| Crystal | Space group | Theory | ε″ (interband, 3 eV) | ε″ (interband, 5 eV) |
|---|---|---|---|---|
| tetragonal zirconium niobium carbide Zr<sub>4</sub>NbC<sub>5</sub> | I4/mmm | DFT (r2SCAN) | 12 | 10 |
| tetragonal lanthanum copper aluminum germanide La<sub>2</sub>Cu<sub>3</sub>AlGe<sub>4</sub> | P-4m2 | DFT (r2SCAN) | 18 | 9.8 |